1. reaction SiH2I2* → SiH2I* + I* on Si-terminated PtSi(011) (axes b < a < c) precovered with 3.8 CH2CHCH2 per nm², 1.58 nm² cell: optB88-vdW//rev-vdW-DF2 (remark: not checked against measurements) reaction energy with each species adsorbed separately -1.03 eV
2. a-Al2O3 slab with 7.2 surface OH per nm², tetrakis(dimethylamido)hafnium adsorbed on a full inhibitor layer of bis(dimethylamino)dimethylsilane (bound by SiMe2(NMe2)2 + H* → SiC4H12N* + C2H7N; 1.8 per nm²), 1.11 nm² cell, gas at 10 Pa: transition-state theory on optB88-vdW//r²SCAN+rVV10 (remark: not checked against measurements; one patch of a glass that a learned potential made; the slab has a lower form; with estimated vibrations) log10 of the equilibrium site occupancy (fraction of sites) by the intact molecule at 250 °C, neglecting reactions -7.8
3. bond scission of adsorbed CH2CH that gives CH2C* and H* on nickel (111): harmonic transition-state theory on r²SCAN+rVV10//rev-vdW-DF2 (remark: the same calculation in rev-vdW-DF2 missed its lab check on barriers) base-10 logarithm of the forward reaction rate constant in s⁻¹ at 200 °C 10.3, base-10 logarithm of the forward reaction rate constant in s⁻¹ at 300 °C 10.8, base-10 logarithm of the forward reaction rate constant in s⁻¹ at 400 °C 11.2, log10 kb (s⁻¹ per site, unit coverages) at 300 °C 8.0
4. gaseous NiF3⁻, triplet, anion of: nickel trifluoride: ωB97X-D3(BJ) Hirshfeld charge on Ni 0.31 e, partial charge per F atom (Hirshfeld) -0.44 e, Hirshfeld spin population on the Ni atom 1.74, Hirshfeld spin population on each F atom 0.09
5. a-SiO2 slab with 4.1 surface OH per nm², reaction O-H* + SiH3(NiPr2) → O-SiH2(NiPr2)* + H2 (SiH3(NiPr2) = (diisopropylamino)silane), 1.45 nm² cell, gas at 10 Pa: transition-state theory on r²SCAN+rVV10 (remark: this method missed its lab check on sticking probabilities; one patch of a glass that a learned potential made; the adsorbed and transition states count from slightly different forms of the surface; the slab has a lower form; with estimated vibrations) base-10 logarithm of the Arrhenius A factor for reaction from the adsorbed precursor state in s⁻¹ at 250 °C 12.5, log10[k(250 °C)/s⁻¹] for the adsorbed precursor state reacting -3.8
6. a-In–Ga–Zn–O with cation ratio In:Ga:Zn = 4:1:1, O atom (bonded to 3 In and 1 Ga; 3.38 Å from the defect) at an O vacancy holding two H (charge 0; as two H on metals; the missing O was bonded to 3 In and 1 Zn; nearest metals In at 2.1 Å, In at 2.1 Å, In at 2.1 Å, In at 3.3 Å and In at 3.8 Å): HSE06 on r²SCAN geometries (remark: such values missed their lab check; a learned potential made the glass; includes a lasting rearrangement of the glass) C_Q(¹⁷O) -1.97 MHz
7. fcc Ir symmetric tilt Σ5 (310)/[001] GB with Cu solute, one solute atom per 0.94 nm²: PBEsol (remark: only its sign in r2SCAN was checked against measurements) Rice-Wang change in work of separation per solute atom, solute left in its as-cleaved position (negative if embrittling) -0.36 eV
8. InGaZnO4 (space group P2/m), N atom occupying an O lattice site, with its cations ordered, on the O site with 2 Ga + 2 Zn neighbours at a mean 1.99 Å, net spin 2 μB at charge +3 and 1 μB at charge +2: r²SCAN (remark: one charge is never the lowest (negative U); the spin is unsure; this method missed its lab check) trap level Et − Ev (+3/+2) 0.14 eV, trap depth Ec − Et (+3/+2) 1.65 eV
9. gas-phase reaction Ti(tBu)4 → Ti(tBu)3 + tBu: r²SCAN-D4//PBE0-D3(BJ) bond dissociation enthalpy at 298 K 188.0 kJ mol⁻¹
10. ordered Ga0.125Al0.875N (space group Cm), Co atom occupying an Al lattice site, an ordered alloy, on the 2a site with 4 N neighbours at a mean 1.90 Å: DD-RSH-CAM (remark: this method missed its lab check on levels) full width at half maximum of the emission band at 300 K for electron capture at charge 0 0.63 eV
11. NiCl2 (10-14) surface, reaction Ni(OH)* + Cl* → Ni vacancy + NiCl(OH)(g) at a top Ni atom (originally bonded to 5 Cl), 1.44 nm² cell: RPBE//r²SCAN+rVV10 (remark: not checked against measurements) desorption energy (E_des) of the etch product 1.76 eV
12. the second intermediate in the aqueous cleavage of the Si-N bond of Si(OH)3-N(SiH3)2 (a cluster model of silicon nitride) by water, 3 further explicit waters, in pure water, associative path; at this point: adduct: B3LYP-D4/C-PCM d(Si–N) for the bond to the leaving group 2.065 Å
13. zinc-blende InP (space group F-43m), Zr on In's site: HSE06 (remark: a further charge may be stable; this method missed its lab check) most positive thermodynamically stable charge state 1 e, lowest stable defect charge state 0.00 e
14. 4H-SiC, interstitial H complexed with a vacant C site, in its lowest form at each charge: HSE06 (remark: not checked against measurements) defect relaxation volume for q = 0 1.4 Å³, rate of change of formation energy with (001) in-plane biaxial tensile strain at charge 0 69 meV/%, strain derivative of the defect formation energy for uniaxial stress along [100] (tensile strain positive), charge state 0, minimum over defect orientations -36 meV/%, strain derivative of the defect formation energy for uniaxial stress along [100] (tensile strain positive), charge state 0, maximum over defect orientations 154 meV/%
15. gas-phase abstraction Ti(N(CH3)2)4 + CH3 → Ti(CH3NCH2)(N(CH3)2)3 + CH4: ωB97X-D3(BJ) S(products) − S(reactants) at 298 K and 1 bar 7.7 J/(mol K), ΔZPE_rxn 5.3 kJ mol⁻¹
16. clean Si(001)-(2×1) with one Ga atom in the nearest equivalent top-layer site not bonded to the reaction site, reaction GeH4(g) → GeH3* + H* (dissociative adsorption) at the two atoms of one dimer (bare Si and bare Si), 2.36 nm² cell: r²SCAN+rVV10 (remark: this method missed its lab check on barriers) Ea from the adsorbed state 0.39 eV, energy of the transition state above the separated reactants -0.04 eV, reverse barrier height Eb,rev 2.37 eV, ΔE‡_overall, largest rise from any state to a subsequent one 0.39 eV
17. lone potassium atom on a free-standing one-layer 1T-SnS2 membrane with two S vacancies, one in each face and as near each other as possible: RPBE on r²SCAN+rVV10 geometries (remark: the same calculation in r2SCAN+rVV10 missed its lab check) E_ads at the most favorable site, referenced to the isolated atom, positive for binding 2.24 eV, ΔE at the most stable site, relative to an adatom on the defect-free sheet 0.02 eV
18. an isolated pair of neutral Ne and Cl atoms, lowest electronic state found, head-on collision, by centre-of-mass energy: scalar-relativistic PBE0 (remark: not checked against measurements) classical turning point at 1 eV 1.970 Å, classical turning point at 3 eV 1.692 Å, classical turning point at 10 eV 1.364 Å, classical turning point at 30 eV 1.050 Å, classical turning point at 100 eV 0.783 Å, classical turning point at 300 eV 0.582 Å
19. pristine Mo(110), reaction C4H7O* → C3H7* + CO* at a full inhibitor layer of butanoic acid (bound by nPrCOOH → C4H7O* + O* + ½ H2; 3.9 per nm²), 1.54 nm² cell: transition-state theory on rev-vdW-DF2//r²SCAN+rVV10 (remark: r2SCAN+rVV10 missed its lab check on layers' densities and losses; faster ways of decomposing weren't searched; the product can fall back, so it assumes a further step that takes 1 s; the products may lie far above their lowest places) log10 of net reaction events per site per second at 150 °C, disregarding competing reactions -16.1, log10 of net reaction events per site per second at 250 °C, disregarding competing reactions -13.0, log10 of net reaction events per site per second at 350 °C, disregarding competing reactions -10.9, log10 of net reaction events per site per second at 450 °C, disregarding competing reactions -9.4
20. gas-phase dissociation BBr3(PMe3) → BBr3 + PMe3: ωB97M-V//ωB97X-D3(BJ) (remark: not checked against measurements) BDE at 0 K 1.51 eV
21. interstitial N atom in a symmetric Ru(0001)/amorphous HfO2/Ru(0001) structure, 1.0 Å from the electrode's outer plane at interface 1, 10.5×10¹³ per cm²: r²SCAN (remark: one site in one model) Bader electron transfer from the defect to the electrode -1.08, shortest bond length of the N atom, to Ru 1.93 Å, nitrogen Bader charge -1.19 e
22. gas-phase dissociative ionization e⁻ + InH2(OiPr) → InH2⁺ + OiPr + 2 e⁻: B2GP-PLYP-D3(BJ)//ωB97X-D3(BJ) (remark: not checked against measurements) Eth (thermochemical, 0 K) 10.13 eV
23. the reaction CH3NCH2CHN(CH2)CH3* → CH3NCH2CH* + CH3NCH2* on Ni/Si-terminated NiSi(111): RPBE//rev-vdW-DF2 forward activation barrier from the adsorbed reactant 0.87 eV
24. gaseous AlH2(AsH3)⁺, singlet, cation of: (arsine)dihydridoaluminium: ωB97X-D3(BJ) Al–H interatomic distance (central atom to ligand) 1.555 Å, Al–As interatomic distance 2.536 Å, θ(As–Al–H) 109 °, hydrogen–aluminum–hydrogen angle 142 °
25. Mo(NH)I2* → Mo(NH)I* + I* on the Mo/N-terminated β-Mo2N(001) surface: harmonic transition-state theory on optB88-vdW//rev-vdW-DF2 (remark: the same calculation in rev-vdW-DF2 missed its lab check on barriers; the program warned about an electronic state) base-10 logarithm of the forward reaction rate constant in s⁻¹ at 200 °C 11.8, base-10 logarithm of the forward reaction rate constant in s⁻¹ at 300 °C 11.9, base-10 logarithm of the forward reaction rate constant in s⁻¹ at 400 °C 12.0, log10 kb (s⁻¹ per site, unit coverages) at 300 °C 7.6
26. surface reaction MoOCl4(ads) + SiCl3(ads) → MoOCl3(ads) + SiCl4(ads) on Si-terminated Mo3Si(110): harmonic transition-state theory on optB88-vdW//rev-vdW-DF2 (remark: the same calculation in rev-vdW-DF2 missed its lab check on barriers) 200 °C forward rate constant per site at unit coverages, log10(k/s⁻¹) 4.4, 300 °C forward rate constant per site at unit coverages, log10(k/s⁻¹) 5.8, 400 °C forward rate constant per site at unit coverages, log10(k/s⁻¹) 6.8, log10 kb (s⁻¹ per site, unit coverages) at 300 °C 12.0
27. transition state of the gas-phase protolysis WH2Cp2 + HCl → WH2CpCl + CpH, singlet path: ωB97X-D3(BJ) imaginary frequency magnitude 299 1/cm, additional inter-reactant W–H bond distance 2.34 Å, MBO(W–H) for the additional bond between reactants 1 and 2 0.14, Hirshfeld charge of the first reactant fragment 0.50 e
28. a-Ga-Zn-O (cation ratio Ga:Zn = 1:2), Zn atom (bonded to 5 O; to 4 O without the defect; 3.21 Å from the defect) at interstitial H (charge -1; as a hydroxyl; nearest metals Ga at 2.3 Å, Ga at 2.5 Å, Ga at 2.6 Å, Zn at 3.1 Å and Zn at 3.1 Å): HSE06 on r²SCAN geometries (remark: such values missed their lab check; a learned potential made the glass; metals trap two of the electrons, and in HSE06 such forms are almost never as stable as charge +1; the sign means little, as η is near 1) ⁶⁷Zn NQCC (C_Q) -14.1 MHz
29. lone Rh adatom on Cl/Si(111) with every first-layer Si atom bearing one Cl: r²SCAN+rVV10 (remark: this method missed its lab check on metal adatoms; the adatom is metastable, as it's lower once it enters or rearranges the surface; it lies within the top layers, so is no ordinary adatom; may depend on the cell and k-mesh) adatom binding energy relative to the free atom (negative = bound) -4.731 eV
30. pristine Ru(0001), HfCl4 adsorbed on a full inhibitor layer of 2,2,6,6-tetramethyl-3,5-heptanedione (enol) (bound by Hthd → C11H19O2* + ½ H2; 1.9 per nm²), 1.57 nm² cell: transition-state theory on optB88-vdW//r²SCAN+rVV10 (remark: not checked against measurements; with estimated vibrations) Arrhenius parameter Ea of molecular desorption at 250 °C 0.52 eV, 150 °C rate constant for desorption as the intact molecule, as log10(k/s⁻¹) 10.3, 250 °C rate constant for desorption as the intact molecule, as log10(k/s⁻¹) 11.5, 350 °C rate constant for desorption as the intact molecule, as log10(k/s⁻¹) 12.3
31. gaseous norbornadiene⁺, doublet, cation of: bicyclo[2.2.1]hepta-2,5-diene: ωB97X-D3(BJ) lowest net Hirshfeld charge on any CH fragment 0.08 e, highest q_Hirshfeld among the CH groups 0.18 e, Hirshfeld charge of the CH2 group 0.12 e, lowest integrated Hirshfeld spin density on a single CH group 0.02, highest Hirshfeld spin population on one CH group 0.24, Hirshfeld Nα − Nβ for the CH2 group 0.01
32. gaseous GeCl2(OH)2⁺, doublet, cation of: dichlorodihydroxygermane: ωB97X-D3(BJ) Hirshfeld charge on Ge 0.68 e, partial charge per Cl atom (Hirshfeld) 0.17 e, Hirshfeld group charge of each hydroxido ligand -0.02 e, Hirshfeld spin population on the Ge atom 0.01, Hirshfeld spin population on each Cl atom 0.50, Hirshfeld spin per OH ligand 0.00